Formula, Symmetry, System, Functional, Remark, Result
NiZnAs, F-43m, -, DFT-LDA, -, electronic DOS in a window of about ±0.4 eV centered on the Fermi energy 0.410 states/eV per atom
Cu2CdSiS2Se2, P1, -, PET-MAD-S 1.6+D3(BJ) (machine-learned potential), -, volume per atom 20.3 Å3/atom
Fe5Co, P-3m1, "Zn substituting for Fe (site 2 of 5), 10% Zn", r²SCAN, -, spin polarisation near the Fermi level -71.28 %; net μ_spin per cell 28.07 μ_B; highest spin moment of any atom 2.840 μ_B
NbRu2RhAl2, P4mm, "(110) surface, 6.5 Å film", r2SCAN+SOC, doubtful: it includes the strain energy of another functional's geometry, surface energy 2.23 J/m^2
Ba2Ta2O7, C2/m, "(1 1 0) surface plane, d_slab = 12.4 Å", r²SCAN, -, E_vac − E_CBM 1.82 eV
LaSnSe, P4/nmm, "neutral Sn-on-La antisite (SnLa), supercell of 24 atoms", GGA-PBEsol, -, electronic DOS in a window of about ±0.4 eV centered on the Fermi energy 0.521 states/eV per atom
gadolinium oxyorthosilicate, P21/c, "Sb at the Si position (SbSi), 1-in-4 replacement", r²SCAN, -, calculated E_LUMO − E_HOMO 0.946 eV
ordered Mg0.4Zn0.6Se, I-4m2, "(1 0 0) surface plane, d_slab = 6.1 Å", HSE, -, calculated minimum vertical band gap 2.854 eV
LaRuNiGa2, P4/nmm, -, GGA-PBEsol, -, bulk modulus K 111 GPa
TlCdCrCl6, P312, -, HSE12, -, calculated band-gap energy 4.00 eV
CdHgOSe, Pca21, -, r2SCAN+rVV10, doubtful: it includes the strain energy of another functional's geometry, formation energy -0.64 eV per atom
PuPt, Cmcm, "(0 0 1) surface plane, d_slab = 17.0 Å", GGA-PBEsol, -, electronic DOS in a window of about ±0.2 eV centered on the Fermi energy 3.993 states/eV per atom; spin polarisation near the Fermi level 88.32 %; highest spin moment of any atom 5.025 μ_B